Q: What does PBE give for silica (SiO$_2$) [C2] (sheared by +3.6% between the [100] and [010] axes)?
A: The theoretical energy band gap is 5.74 eV.
Experimentally, unstrained SiO2 (phase not stated) has a band gap of 9.0 eV (300 K).

Task: estimate the PBEsol result for Ga$_2$B$_3$N$_4$P [Imm2] (in the unit cell of Al$_2$B$_3$N$_4$P).
Answer: m$_h$* (harmonic average over directions) 0.372 m0